{"compound": "InGaAlP3", "space_group": "Cm", "method": "DFT-PBEsol", "remark": "doubtful", "mean electron mass [electron masses]": 0.35}
{"compound": "Bi₃SbTe₆", "space_group": "Cm", "system": "freestanding sheet, 1 layer", "method": "PBE+D4", "mean electron mass [electron masses]": 0.10}
{"compound": "GeSiN2O", "space_group": "Cm", "method": "DFT (LDA)", "mean electron mass [electron masses]": 0.47}
{"compound": "In3Al2GaN6", "space_group": "C2/m", "method": "DFT-PBE", "remark": "doubtful", "mean electron mass [electron masses]": 0.30}
{"compound": "ordered Rb₀.₇₅Na₀.₂₅F", "space_group": "Pm3̄m", "method": "DFT-PBEsol", "mean electron mass [electron masses]": 0.52}
{"compound": "ordered CsBr₀.₅I₀.₅", "space_group": "P4/mmm", "method": "DFT-r2SCAN", "mean electron mass [electron masses]": 0.31}
{"compound": "3R-MoSe₂", "system": "freestanding sheet, 2 layers", "method": "rev-vdW-DF2", "mean electron mass [electron masses]": 0.67}
{"compound": "In₄AlP₃As₂", "space_group": "R3m", "method": "DFT-r2SCAN", "mean electron mass [electron masses]": 0.06}
{"compound": "BiSbSeTe₂", "space_group": "P2/m", "system": "freestanding sheet, 3 layers", "method": "r2SCAN+D3(BJ)", "mean electron mass [electron masses]": 0.10}
{"compound": "ZnSnAsP", "space_group": "Cc", "method": "DFT-PBEsol", "mean electron mass [electron masses]": 0.03}
{"compound": "ordered CdSe₀.₂₅S₀.₇₅", "space_group": "P4̄3m", "method": "DFT-PBEsol", "mean electron mass [electron masses]": 0.09}
{"compound": "GeSb₂SeTe₃", "space_group": "R3m", "method": "DFT-PBE", "remark": "doubtful: the gap is so narrow that the bands may be inverted", "mean electron mass [electron masses]": 0.12}
{"compound": "ordered W₀.₅Mo₀.₅O₃", "space_group": "Pm", "method": "rev-vdW-DF2", "remark": "doubtful", "mean electron mass [electron masses]": 0.74}
{"compound": "MgCdCl₂Br₂", "space_group": "Cm", "method": "r2SCAN+rVV10", "mean electron mass [electron masses]": 0.40}
{"compound": "2H-WTe₂", "method": "GLLB-SC", "remark": "doubtful", "mean electron mass [electron masses]": 0.45}
{"compound": "BiSbSe₂Te", "space_group": "R3m", "system": "freestanding sheet, 2 layers", "method": "DFT-PBEsol", "mean electron mass [electron masses]": 0.10}
{"compound": "BiTeI", "space_group": "P3m1", "system": "freestanding sheet, 3 layers", "method": "PBEsol+D3(BJ)", "mean electron mass [electron masses]": 0.34}
{"compound": "brucite MgH₂O₂", "space_group": "P3̄m1", "method": "DFT (LDA)", "mean electron mass [electron masses]": 0.41}
{"compound": "ordered As₂S₁.₅Se₁.₅", "space_group": "Cm", "method": "r2SCAN+rVV10", "mean electron mass [electron masses]": 0.27}
{"compound": "Sn₃Ge₆Se₄S₂Te₃", "space_group": "Cm", "method": "GLLB-SC", "remark": "doubtful", "mean electron mass [electron masses]": 0.26}
{"compound": "Cs4TlIn3I8", "space_group": "P-3m1", "method": "DFT-PBE", "mean electron mass [electron masses]": 0.41}
{"compound": "Pb3Sn3S3Te2Se", "space_group": "Cm", "method": "r2SCAN+rVV10", "mean electron mass [electron masses]": 0.17}
{"compound": "Sn₂PtSSe₅", "space_group": "Cm", "system": "freestanding sheet, 1 layer", "method": "DFT-PBE", "remark": "doubtful", "mean electron mass [electron masses]": 0.67}
{"compound": "zircon-type BTaO₄", "method": "DFT-PBEsol", "remark": "doubtful", "mean electron mass [electron masses]": 4.28}
{"compound": "YInGa2Al2N6", "space_group": "P1", "method": "rev-vdW-DF2", "mean electron mass [electron masses]": 0.22}
{"compound": "ordered Sc₀.₂₅Al₀.₇₅N", "space_group": "P4̄3m", "method": "DFT (LDA)", "mean electron mass [electron masses]": 0.70}
{"compound": "rhombohedral BiI₃", "method": "PBE+D3(BJ)", "mean electron mass [electron masses]": 0.49}
{"compound": "ScInAlGaO₆", "space_group": "R3", "method": "DFT-PBEsol", "mean electron mass [electron masses]": 0.33}
{"compound": "ReO3-type AlF₃", "method": "DFT-PBEsol", "mean electron mass [electron masses]": 0.54}
{"compound": "W₃MoSeS₅Te₂", "space_group": "Pm", "method": "DFT-PBE", "mean electron mass [electron masses]": 0.68}
{"compound": "Cs2CdSeSO6", "space_group": "R3m", "method": "DFT-PBEsol", "mean electron mass [electron masses]": 0.62}
{"compound": "In2SiGeO7", "space_group": "Cm", "method": "TPSS", "mean electron mass [electron masses]": 0.31}